Computed values

r²SCAN+rVV10 gives the etch step (*Ge)2(*GeH)GeH + NH3(g) → (*Ge)(*GeH)GeH(NH2) + *GeH (NH3 breaking the Ge-Ge back bond) on germanium (100) surface in the 2×1 reconstruction with one hydrogen atom at each end of every dimer (in-plane cell area of 1.28 nm²) a Ge–N distance of the newly created bond at the product geometry of 1.85 Å and a Ge–H distance of the newly created bond at the product geometry of 1.54 Å.